Computed values

hybrid DFT (HSE06) run on Al3O3N(100) slab [Pnma, no. 62], terminated by a half-occupied layer of Al2O2 over AlON, from the bulk band edges finished: electron affinity = 0.66 eV
DFT (r2SCAN) run on L12 Ni3Pt [Pm-3m], neutral Pt vacancy, Pt-rich finished: unrelaxed formation energy E_f = 2.20 eV, change in net magnetisation = -1.2 Bohr magnetons
DFT (r2SCAN) run on CaYPd4Al2 [P-6m2, no. 187], neutral Va_{Ca}, at the Ca-rich extreme finished: unrelaxed formation energy E_f = 3.31 eV, change in net magnetisation = 0.0 Bohr magnetons
r²SCAN+rVV10 with HSE06 band edges run on TmOI [P4/nmm, no. 129], Eu_{Tm}, at the chemical potential limit most favorable to the defect finished: defect formation energy with E_F halfway between the VBM and CBM = 0.51 eV
r²SCAN with HSE06 band edges run on MgGa4O7 [C2/c, no. 15], Mg_{Ga}, 8f lattice site located at 0.12, 0.44, 0.71 finished: PL FWHM (300 K, electron capture, initial charge 0) = 0.69 eV
hybrid DFT (HSE06) run on diamond cubic Si [Fd-3m, no. 227], B_{Si}-Zn_{Si} associate (remark: shallow levels aren't counted) finished: most positive stable charge state = 0 e, min. stable charge state = -2 e
r²SCAN+rVV10 with HSE06 band edges run on La3CuSnSe7 [P63, no. 173], Sb_{Sn} finished: ZPL position for electron capture by a center of charge +1 = 1.12 eV, relaxation energy for electron capture in charge state +1 = 0.34 eV, average phonon energy for electron capture in charge state +1 = 22 meV, lower limit of the Huang-Rhys parameter for electron capture at q = +1 = 15.7, classical nonradiative multiphonon (NMP) barrier for electron capture in charge state +1 = 0.44 eV, PL peak position for radiative electron capture by the +1 charge state = 0.78 eV
DFT (r2SCAN) run on Ca3WO6 [P21/c], (010) surface, ending in O over O and CaO, from the bulk band edges finished: ionisation energy = 6.61 eV
DFT (r2SCAN) run on Sr6ScRu2O12(100) slab [C2/m, no. 12], terminated by a half-occupied layer of O over O finished: surface energy per unit area = 1.37 J m-2
r²SCAN with HSE06 band edges run on AgCuS [Pnma, no. 62], Cu_{i}, at the chemical potential limit most favorable to the defect finished: defect formation energy with E_F halfway between the VBM and CBM = 0.78 eV
DFT (r2SCAN) run on Fe0.5Mn0.5B4 [Pnnm, no. 58], random substitutional alloy finished: atomic volume = 7.2 Å³/atom
r²SCAN+rVV10 with HSE06 band edges run on InGaAlSb3 [Imm2, no. 44], Ga_{In}, at the chemical potential limit most favorable to the defect finished: defect formation energy with E_F halfway between the VBM and CBM = 0.01 eV
r²SCAN with HSE06 band edges run on MgGa2O4 [P4122, no. 91], Va_{Mg} finished: PL FWHM (300 K, electron capture, initial charge -1) = 0.70 eV
r²SCAN with HSE06 band edges run on orthorhombic MgSiN2 [Pna21], Si on N's site, site 4a at 0.11 0.16 0.42 (remark: further charges may be stable) finished: E(0/-) - E_VBM = 2.96 eV, E_CBM - E(0/-) = 2.58 eV
hybrid DFT (HSE06) run on BaSnF6(01-12) slab [R-3, no. 148], terminated by F over F, from the bulk band edges finished: electron affinity = 3.30 eV
r²SCAN+rVV10 run on Cs3HgBr5(011) slab [Pnma, no. 62], terminated by Br over Br and Cs finished: filled surface-state position with respect to the VB maximum = 0.40 eV, direction-averaged surface stress (tensile positive) = -0.1 N/m
r²SCAN with HSE06 band edges run on Zn3BeS4 [I-42m, no. 121], F_{S}, at the chemical potential limit most favorable to the defect finished: defect formation energy with E_F halfway between the VBM and CBM = 1.94 eV
hybrid DFT (HSE06) run on CaFeO2Cl(10-1) slab [C2/m, no. 12], terminated by Cl over FeO2, from the bulk band edges finished: electron affinity = 3.29 eV
DFT (r2SCAN) run on MnFeSi2(100) slab [P21, no. 4], terminated by Mn over Si finished: out-of-plane displacement of outer manganese atoms (positive away from the slab centre) = 0.03 Å
r²SCAN with HSE06 band edges run on CuGePS [R3m], Ge on Cu's site (remark: further charges may be stable) finished: unpaired-spin count for q = +3 = 0.00, unpaired-spin count for q = +2 = 1, unpaired-spin count for q = +1 = 0.00
DFT (r2SCAN) run on ordered Sn0.25Ge0.5Si0.25(110) slab [I-42d, no. 122], terminated by Ge over SnSi finished: out-of-plane displacement of outer germanium atoms (positive away from the slab centre) = 0.36 Å
DFT (r2SCAN) run on Gd3Ga5O12 garnet, neutral Va_{Ga}, 24d site (0.38, 0, 0.25), Ga-rich conditions finished: formation enthalpy = 8.82 eV
r²SCAN with HSE06 band edges run on quartz-type BAsO4, Be_{B}, at the chemical potential limit most favorable to the defect (remark: further charges may be stable) finished: defect formation energy of the +1 charge state for E_F at the valence band edge = 2.27 eV, defect formation energy of the 0 charge state for E_F at the valence band edge = 1.70 eV, defect formation energy of the -1 charge state for E_F at the valence band edge = 3.68 eV
r²SCAN+U run on mikasaite (Fe2(SO4)3), (0001) slab, terminated by Fe over 3 O finished: surface energy per unit area = 0.80 J m-2
DFT (r2SCAN) run on BaO3 [Aea2], (100) surface, ending in O over BaO finished: direction-averaged surface stress (tensile positive) = 0.7 N/m
r²SCAN with HSE06 band edges run on La2SiO4Se [Pbcm, no. 57], Zr_{La}, 4d site at (0.38, 0.54, 0.25) finished: emission linewidth at 300 K for hole capture by the 0 charge state = 0.51 eV
r²SCAN with HSE06 band edges run on monoclinic AlNbO4 [C2/m, no. 12], Al_{Nb} finished: zero-phonon line for hole capture in charge state -2 = 2.66 eV, Franck–Condon relaxation energy on hole trapping by the -2 charge state = 1.15 eV, mean phonon energy ħω for hole capture at q = -2 = 56 meV, lower-bound estimate of the Huang–Rhys parameter S for hole trapping in charge state -2 = 20.6, classical energy barrier for hole capture by multiphonon emission at charge -2 = 0.50 eV, luminescence band maximum for radiative capture of a hole by the defect with charge -2 = 1.52 eV
DFT (r2SCAN) run on Ni2MnAl [Fm-3m], Al and Mn on each other's sites, charge: 0 finished: formation energy of a close antisite pair = 0.49 eV
hybrid DFT (HSE06) run on wurtzite GaN [P63mc, no. 186], Ge_{Ga}-P_{N} associate (remark: shallow levels aren't counted) finished: energetically favoured charge state throughout the gap = 1 e
r²SCAN+rVV10 with HSE06 band edges run on ScInSe2 [R3m, no. 160], H_{i}, at the chemical potential limit most favorable to the defect finished: defect formation energy of the 0 charge state for E_F at the valence band edge = 0.98 eV, defect formation energy of the -1 charge state for E_F at the valence band edge = 0.98 eV
r²SCAN+rVV10 run on La3Y2Se6 [R-3m, no. 166] finished: E_exf per unit area = 16.0 meV/Å², exfoliation energy E_exf = 22 meV per atom, exfoliation energy E_exf referenced to a more stable stacking sequence = 16.2 meV/Å², N(E_F) of the monolayer = 0.38 per eV per atom, single-layer work function Φ = 5.20 eV
HSE06 on a learned potential's paths run on Cu2ZnSiS4 [Pmn21], Cu migration by the interstitial mechanism, charge: 1, path: the easiest finished: migration energy = 0.15 eV